Calculated properties

titanium disilicide (#63), vacancy-mediated migration of Fe, on Ti's site, paired with a vacancy of Ti, axes a < c < b by PBEsol on r2SCAN geometries (remark: not checked against measurements) -> Eb(solute–vacancy), with Eb > 0 for attraction 0.08 eV
hydroxylated (111) surface of bixbyite-type In₂O₃, bearing 3.4 bridging OH groups per square nanometre, reaction O-H* + MgCp2 → O-Mg(C5H5)* + CpH (first ligand exchange), 1.78 nm² cell by r2SCAN+rVV10 -> ΔZPE‡ (transition state minus adsorbed state) -0.13 eV, ΔZPE of the transition state relative to the separated reactants -0.13 eV, ZPE contribution to the adsorption energy of the precursor state before reaction 0.00 eV, zero-point vibrational contribution to the energy of reaction, from isolated reactants to isolated products -0.02 eV
HF- and H₃O⁺-induced rupture of the Si-O linkage in the Si(C₆H₅)(OH)₂-OSiH₃ cluster (a model of a low-k film or a silane monolayer) in aqueous solution, 3 further explicit waters, etchant at 1 mol/L, its parts already together, associative path by LC-ωPBE-D3(BJ)/SMD//B3LYP-D4 (remark: this method missed its lab check; the change with temperature is unreliable) -> log10 k (Eyring, per bond, k in s⁻¹, 80 °C, 1 M preassociated etchant) 3.2
Pt(CH₃O)₂F₄ + CH₃OH → Pt(CH₃O)₃F₃ + HF (gas-phase protonolysis) by transition-state theory with Eckart tunneling on ωB97M-V//ωB97X-D3(BJ) (remark: this method missed its lab check on rates; strong spin-orbit coupling is left out) -> log10 of the bimolecular rate constant in cm³/(molecule·s) at 100 °C (high-pressure limit) -20.8, log10 of the bimolecular rate constant in cm³/(molecule·s) at 200 °C (high-pressure limit) -19.3, log10 of the bimolecular rate constant in cm³/(molecule·s) at 300 °C (high-pressure limit) -18.2, log10 of the bimolecular rate constant in cm³/(molecule·s) at 400 °C (high-pressure limit) -17.5
NH₂NH on Ru(101̄5) precovered with 1.8 ethylbenzene molecules per nm², 1.69 nm² cell, PhEt: ethylbenzene by rev-vdW-DF2 (remark: this method missed its lab check on clean surfaces; the clean surface was searched harder than the layer; the clean surface's cell may differ in width) -> shift in adsorption energy vs. the clean surface (positive if weaker) 0.36 eV
CuCl (110), reaction Cu(py)2* + Cl* → Cu vacancy + CuCl(py)2(g) (py = pyridine) at a top Cu atom (originally bonded to 3 Cl), 1.60 nm² cell by ωB97M-V//r2SCAN+rVV10 (remark: not checked against measurements; the whole slab distorted, so it may not be the real surface) -> energy required for desorption of the etch product 2.41 eV
alpha-gallium nitride, B_Ga-Ca_Ga pair, charge 0, Cs symmetry, local vibrational mode: the 3rd highest of 9, mostly of atoms other than the defect's B by r2SCAN -> harmonic wavenumber ν̃ 838 cm-1, harmonic vibrational frequency with the defect's ¹¹B replaced by ¹⁰B 840 cm-1
gaseous V(OH), name: hydroxovanadium by binary-encounter-Bethe (BEB) theory on G0W0 levels//ωB97X-D3(BJ) (remark: not checked against measurements) -> total electron-impact ionization cross section at the peak 7.22 Å², position of the maximum in the electron ionisation cross-section 78 eV
single Cr adatom on bare CoSi2(111), ending in a Si-Co-Si trilayer by r2SCAN+rVV10 (remark: functionals disagree on its spin) -> nearest-neighbour distance to Si at the preferred adsorption site 2.46 angstrom, elevation above the unadsorbed surface's outermost atom at the energetically lowest site 0.96 angstrom, net atomic charge from Bader analysis at the most stable site 0.76 e, adatom spin moment magnitude (Hirshfeld) at the preferred adsorption site 3.59 μ_B
Ca-doped polar orthorhombic HfO₂ (Pca2₁) with Ca on 6.25% of cation sites and charge-compensating vacancies on 3.12% of O sites, (001) film at +2% biaxial strain, one quasi-random Hf30Ca2O62 cell, uniform polarization reversal with oxygen crossing the cation planes, through Pbcm by r2SCAN+rVV10 -> VTS per cation 33.48 Å^3, calculated VBM–CBM gap (at the transition state) 3.75 eV
ordered Hf₀.₅Zr₀.₅O₂ (#7), Al_Zr-Sc_Hf pair, polar orthorhombic phase, Hf and Zr in alternate (001) planes, charge -1, spin 1/2, about C1 symmetry, nucleus: Sc with 7 O at 2.04 to 2.41 Å, part of the defect, 2.41 Å from the atom with the most spin by r2SCAN on HSE06 geometries (remark: this charge is never the stable one) -> site spin magnetisation (Voronoi-cell integration) -0.006 electrons
amorphous HfO₂ film on a monolayer of WSe₂, W atom (bonded to 5 Se at 2.49 to 2.54 Å and 1 W at 3.09 Å; 2.5 Å from the defect's centre; 3.1 Å into the monolayer WSe2 from the other interface) at a Se vacancy (charge -1; spin moment 1 μB; 1.6 Å into the monolayer WSe2 from the interface) in a stack by HSE06 ΔSCF on HSE06+D3(BJ) geometries (remark: atoms' shifts narrowly missed their lab check; one small model of the interface; the mean of any spin-split line) -> W 4f chemical shift relative to the same atom in the absence of the defect -0.73 eV
organosilicate glass (SiCOH) with CH2 as a quarter of its bridges (modelled as Si32C16O48H32), reaction Si-C + CH3OH → Si-OCH3 + H-C of one molecule with one Si-C bond, at one 1.84 Å bond picked for a low product, with the attacked Si bonded to 3 O and 1 C, and the leaving C to 2 H and 2 Si at angles of 106°, 111° and 117° to the bond by r2SCAN on r2SCAN+rVV10 geometries (remark: barely checked against measurements; the glass is a bond-switching model; probably about 0.2 eV too low, to judge by coupled cluster on molecules) -> saddle-point energy (isolated molecule + pristine glass taken as zero) 1.96 eV, E_act with respect to the molecule's most favorable state next to the bond 2.32 eV
a-InGaZnO (In:Ga:Zn = 1:2:1), O atom (of a hydroxyl; neighbours Ga at 1.89 Å (which has 4 O), Ga at 1.97 Å (5 O); H at 0.984 Å; 0.98 Å from the defect) at interstitial H (charge +1; as a hydroxyl; nearest metals Ga at 2.3 Å, Ga at 2.4 Å, In at 2.8 Å, Ga at 2.9 Å and In at 3.0 Å) by LAK with a full core hole on r2SCAN geometries (remark: such values missed their lab check; a learned potential made the glass; includes a lasting rearrangement of the glass) -> O K-edge absorption onset shift relative to the same atom without the defect 1.96 eV, defect-induced shift of the same atom's O K-edge absorption centroid 0.86 eV
isolated W adatom on Mo(110) with 25% Pd in the top layer by transition-state theory on RPBE with r2SCAN+rVV10's prefactor (remark: not checked against measurements; the added element's arrangement is assumed; the prefactor is assumed, and may be tenfold off) -> site-exchange rate per path with a top-layer atom, 25 °C 0.012 s⁻¹, site-exchange rate per path with a top-layer atom, 100 °C 8.4 s⁻¹, site-exchange rate per path with a top-layer atom, 250 °C 15000 s⁻¹, site-exchange rate per path with a top-layer atom, 400 °C 930000 s⁻¹
Cl-covered InP(110) at a coverage of 1.4 Cl atoms/nm², starting from the clean surface, reaction HCl(g) → Cl(surface) + 1/2 H2(g), 1.47 nm² cell by HSE06//r2SCAN+rVV10 (remark: r2SCAN+rVV10 missed its lab check on metals; a rebuilt layer, which a real surface needn't reach) -> average reaction energy from zero to this coverage -0.58 eV